First-principles data

| formula | symmetry | system | method | remark | result | experiment |
|---|---|---|---|---|---|---|
| hafnium zirconium vanadium silicide (HfZrV2Si4) | Pm, monoclinic | - | DFT (LDA) | - | D_calc 6.889 g cm⁻³; avg. NN distance rNN 2.468 Å; unit cell dimension a 5.003 Å; length of lattice vector b 3.654 Å; lattice parameter c 6.382 Å; cell angle beta (conventional cell) 90.15 deg | - |
| iron(II) selenate (FeSeO4) | Cmcm, orthorhombic | - | BLYP | not the ground state | density of states within about 0.4 eV of the Fermi energy 0.405 states/eV per atom; spin polarization around the Fermi energy -80.12 %; maximum local spin moment 1.618 μB | - |
| SnGe3Si2N8 | Pm, monoclinic | -0.8% [010] uniaxial strain | DFT-PBEsol | doubtful | directionally averaged hole effective mass (harmonic mean) 1.722 m_0 | - |
| scandium copper gallium oxide (ScCu3Ga2O6) | C2/m, monoclinic | with the lattice vectors of ScCu3In2O6 | DFT-PBEsol | - | avg. NN distance rNN 1.936 Å; average distance from the Ga site to its 6 nearest neighbors 2.105 Å | - |
| Na2FCl | P4/mmm, tetragonal | - | PET-MAD-S 1.6 (machine-learned potential) | - | volume 17.9 Å³/atom | - |
| ordered Si0.5Sn0.5 | P3m1, trigonal | -1.5% biaxial strain parallel to (0001) | DFT-PBE | - | E(ε) − E(0) 5.504 meV atom⁻¹; mean in-plane stress σ∥ (positive = tensile) -2.158 GPa | - |
| cobalt iron boride (CoFeB) | Ima2, orthorhombic | -1.6% biaxial strain parallel to (001) | DFT-PBEsol | - | first-shell B bond distance (max.) 2.130 Å; out-of-plane strain ε⊥ for the (001) orientation 1.412 % | - |
| tetragonal WSi2 | I4/mmm | - | DFT-PBEsol | - | formation enthalpy -0.45 eV/atom | formation enthalpy = -22 kcal/mol (C11 tetragonal) |
| Hg2Zn2S3Se | P3m1, trigonal | - | DFT-r2SCAN | - | volume 23.4 Å³/atom | - |
| intermetallic CaSn | Cmcm, orthorhombic | - | DFT-PBEsol | - | volume 29.4 Å³/atom | - |
| intermetallic NiCuAl5 | Cm, monoclinic | - | DFT-r2SCAN | - | unit cell dimension a 11.90 Å; length of lattice vector b 2.704 Å; lattice parameter c 6.410 Å; D_calc 4.278 g cm⁻³; avg. NN distance rNN 2.526 Å; cell angle beta (conventional cell) 104.5 deg | - |
| ordered Ge0.5Si2.5N4 | R-3m, rhombohedral | +1.5% equibiaxial strain in (0001), other strain components zero | DFT-PBEsol | - | avg. NN distance rNN 1.837 Å; distance from silicon to the closest atom in its first coordination shell 1.802 Å; first-shell Si bond distance (max.) 1.929 Å | - |
| tantalum niobium molybdenum phosphide (TaNbMo2P4) | Imm2, orthorhombic | - | PET-OMat-S (machine-learned potential) | - | Hill-averaged shear modulus GH 127.6 GPa; Hill-averaged Young's modulus 314.8 GPa; VRH Poisson's ratio 0.233; longitudinal wave velocity of the polycrystalline aggregate 6.758 km/s; transverse sound velocity vt of the polycrystalline aggregate 3.986 km/s; Debye temperature derived from elastic moduli 530.4 K | - |
| BiAsN2F2 | - | nanosheet | DFT-PBEsol | - | unit cell dimension a 5.149 Å; avg. NN distance rNN 1.821 Å; z_max − z_min of the atomic positions 4.678 Å | - |
| intermetallic Mo3Cr3Pb2 | R32, rhombohedral | - | DFT-PBEsol | - | volume 15.5 Å³/atom | - |
| cadmium tin telluride (Cd3SnTe4) | I4/mmm, tetragonal | - | DFT-PBE | - | formation enthalpy -0.29 eV/atom | - |